DFT results

[r2SCAN] orthorhombic Ti3CoIr2Al6 (Cmmm): mean distance from Ir to its 8 nearest neighbours = 2.549 Å
[r2SCAN] orthorhombic W2CoIrNi2Si6 (Fmm2): mean distance from Ir to its 8 nearest neighbours = 2.484 Å